DFT results

cubic La₃InCl₃ (Pm3̄m) by r2SCAN+rVV10 -> γ (most stable face and termination) 0.44 J m-2, work function of the most stable termination of the lowest-energy surface 2.09 eV
tetragonal Rh₂TiSn (I4/mmm) by r2SCAN meta-GGA -> γ (most stable face and termination) 1.26 J m-2, work function of the most stable termination of the lowest-energy surface 4.52 eV
tetragonal SrY₄S₅ (I4/mmm) by r2SCAN meta-GGA -> γ (most stable face and termination) 0.52 J m-2, work function of the most stable termination of the lowest-energy surface 1.35 eV
orthorhombic Sr₂ScSn₂ (Cmmm) by r2SCAN meta-GGA -> γ (most stable face and termination) 0.41 J m-2, work function of the most stable termination of the lowest-energy surface 1.98 eV